Computed values

formula; space group; method; remark; result
Cs3 Er2 S6 Tb1; #12; HSE06 hybrid DFT; 4f levels left out; theoretical least direct gap 3.36 eV
Cr2 Li1 O8 Pa1; #119; r2SCAN meta-GGA; -; "theoretical least direct gap 0.75 eV; theoretical band gap with spin-orbit coupling 0.67 eV"
C18H18SiSn; #2; HSE06 hybrid DFT; -; "theoretical least direct gap 5.03 eV; theoretical band gap with spin-orbit coupling 4.99 eV; theoretical least direct gap with spin-orbit coupling 5.02 eV"
Sn3O2F2; Pnma; HSE06 hybrid DFT; -; "theoretical least direct gap 3.39 eV; theoretical band gap with spin-orbit coupling 3.20 eV; theoretical least direct gap with spin-orbit coupling 3.38 eV"
H6 K2 O6 Pb1; #148; HSE06 hybrid DFT; -; "theoretical least direct gap 3.79 eV; theoretical band gap with spin-orbit coupling 3.80 eV; theoretical least direct gap with spin-orbit coupling 3.80 eV"
Bi2 La1 Li3 S6; #12; r2SCAN meta-GGA; -; "theoretical least direct gap 2.47 eV; theoretical band gap with spin-orbit coupling 1.76 eV"
Sm2(SeO3)3; P-1; r2SCAN meta-GGA; 4f levels left out; theoretical least direct gap 4.36 eV
K3 S10 V5; #1; HSE06 hybrid DFT; -; theoretical least direct gap 0.83 eV
O14 Pu3 Rb2 Te2; #2; HSE06 hybrid DFT; -; theoretical least direct gap 2.86 eV
Br3 Ca2 I1; #164; HSE06 hybrid DFT; -; "theoretical least direct gap 5.28 eV; theoretical band gap with spin-orbit coupling 5.06 eV; theoretical least direct gap with spin-orbit coupling 5.06 eV"
K2PuS3; C2/m; r²SCAN+rVV10; -; "theoretical least direct gap 0.69 eV; theoretical band gap with spin-orbit coupling 0.49 eV"
O11 Ta2 W2; #5; HSE06 hybrid DFT; -; "theoretical least direct gap 3.65 eV; theoretical band gap with spin-orbit coupling 3.43 eV; theoretical least direct gap with spin-orbit coupling 3.59 eV"
Br6 K2 Np1; #162; HSE06 hybrid DFT; -; theoretical least direct gap 3.12 eV
Al1 Fr1 P2 S7; #5; HSE06 hybrid DFT; -; "theoretical least direct gap 3.73 eV; theoretical band gap with spin-orbit coupling 3.68 eV; theoretical least direct gap with spin-orbit coupling 3.72 eV"
Ag2 Cl6 Ru1; #2; HSE06 hybrid DFT; -; theoretical least direct gap 1.38 eV
Cu(H2PO2)2; P21/c; HSE06 hybrid DFT; -; theoretical least direct gap 4.67 eV